DFT results

Hf2Sn2PtSe10 [Cm], sheet, 1 layer | HSE06 | theoretical band gap 1.51 eV
orthorhombic Mg6ZnBeS8 [Amm2, no. 38] | evGW0@PBEsol | theoretical band gap 4.99 eV
Ta2ZrHfSi2, slab model of the (100) surface, about 8 Å thick, with Mo for the outermost Ta | LDA | theoretical band gap 0.00 eV
(110)-oriented tetragonal AgNbZr2 surface [P4/mmm, no. 123], 7.2 Å film | PBEsol | theoretical band gap 0.00 eV
rhombohedral Zn5SSe3Te [R3m, no. 160] | HSE12 | theoretical band gap 1.60 eV
(001)-oriented orthorhombic IrTa surface [Pmma, no. 51], 9.6 Å film | PBEsol | theoretical band gap 0.00 eV
Ga2Ru2La2C, slab model of the (100) surface, about 13 Å thick (on the ordered crystal's own axes), with Si for the outermost Ga | HSE12s+SOC | theoretical band gap 0.00 eV
monoclinic NbTaCd2O7 [Cm, no. 8] | DD-r2SCANH | theoretical band gap 5.86 eV
(010)-oriented orthorhombic Mn6V5Ge surface [Cmmm, no. 65], 6.0 Å film | r²SCAN (remark: doubtful) | theoretical band gap 0.00 eV
tetragonal Hf2CN [I4_1/amd, no. 141] | HSE06 | theoretical band gap 0.00 eV
Pt7Pd2 [P-31m], (0001) surface, 6.8 Å film | HISS | theoretical band gap 0.00 eV
IrPTe, slab model of the (100) surface, about 10 Å thick (on the ordered crystal's own axes), with Se for the outermost Te | PBEsol | theoretical band gap 0.00 eV
tetragonal BiZnPd5 [P4/mmm, no. 123] | PBEsol | theoretical band gap 0.00 eV
(001)-oriented orthorhombic InPt4 surface [Imma, no. 74], 6.9 Å film | PBEsol | theoretical band gap 0.00 eV
K2HgCl4 [C2/m], (001) surface, 6.9 Å film | HSE06 | theoretical band gap 4.45 eV
Ga6AlBP4Sb4 [Cm] | HSE06 | theoretical band gap 0.29 eV
triclinic NaTeAsO5 [P-1, no. 2] | LC-ωPBE | theoretical band gap 9.79 eV
(11-20)-oriented trigonal Al3Pt2 surface [P-3m1, no. 164], 8.4 Å film | HSE06 | theoretical band gap 0.00 eV
monoclinic Fe6Pd [C2/m, no. 12] | SCAN+rVV10 | theoretical band gap 0.00 eV
CoMo2B2, slab model of the (100) surface, about 11 Å thick, with Rh for the outermost Co | mBEEF | theoretical band gap 0.00 eV
ZrIr [Cmcm], (001) surface, 6.5 Å film | HSE06 | theoretical band gap 0.00 eV
(010)-oriented orthorhombic CoFe2Mn3 surface [Cmm2, no. 35], 3.9 Å film | PBEsol (remark: doubtful) | theoretical band gap 0.00 eV
(10-11)-oriented rhombohedral ZnAu4 surface [R-3m, no. 166], 10.0 Å film | r2SCAN+D4 | theoretical band gap 0.00 eV
(010)-oriented monoclinic Al2FeLiO6 surface [C2/m, no. 12], 12.6 Å film | HSE06 (remark: not the ground state) | theoretical band gap 2.71 eV